Calculated properties

r²SCAN gives W substituting for Si at the (131) twin boundary in C54 TiSi2 (most stable site, one solute atom per 0.73 nm², with a the shortest axis and c the longest) a nearest Si neighbor distance of the W solute of 2.42 Å, a nearest Ti neighbor distance of the W solute of 2.72 Å, a q_Bader of the W solute of -0.13 e and an atomic volume of the W solute (Voronoi) of 14.8 Å3.